Calculated properties

Task: estimate the r2SCAN+rVV10 result for the band of the bend of OH bonded to Si (mixed with the Si-O stretch of OH bonded to Si; motion of the slab's own bonds; the lower in wavenumber of 2 such; one mode per cell) at the reacting site before the step O-SiMe3* + Al2Me6 → O-Al2Me5* + SiMe4 (earlier: SiMe3(NMe2) binds at O-H and loses NMe2 as HNMe2) on alpha-cristobalite SiO₂ (101) surface carrying 4.9 × 10¹⁴ single silanols/cm² (1.6 nm² cell).
Answer: share of the named motion in the band 38 %

Task: estimate the r2SCAN+rVV10 result for the band of the rock of CH2 bonded to C and Si (mixed with the rock of CH3 bonded to C; rock of CH2 bonded to two C; the higher in wavenumber of 2 such; one mode per cell) at the reacting site after the step O-H* + Si(nPr)Cl3 → O-Si(nPr)Cl2* + HCl on hydroxylated m-HfO₂(1̄11) with 2.3 terminal and 2.3 bridging OH groups per nm² (1.3 nm² cell) (remark: the product may have lower forms).
Answer: share of the named motion in the band 34 %